{"compound": "gaseous [CuH]2", "system": "name: copper monohydride dimer", "method": "binary-encounter-Bethe (BEB) theory on Hartree-Fock orbitals with an ωB97M-V threshold", "remark": "not checked against measurements; its ionization threshold is unsure; Hartree-Fock's electronic state may differ from DFT's", "electron-impact ionization rate constant (Maxwellian EEDF, Te = 2 eV) [m³/s]": 3.8e-16, "electron-impact ionization rate constant (Maxwellian EEDF, Te = 3 eV) [m³/s]": 2.3e-15, "electron-impact ionization rate constant (Maxwellian EEDF, Te = 5 eV) [m³/s]": 1.2e-14, "electron-impact ionization rate constant (Maxwellian EEDF, Te = 10 eV) [m³/s]": 5.2e-14}
{"compound": "neutral S atom interacting with a neutral Xe atom in vacuum", "system": "b = 0 trajectory on the lowest electronic state found, as a function of relative translational energy", "method": "scalar-relativistic MP2", "remark": "not checked against measurements", "classical turning point at 1000 eV [Å]": 0.587}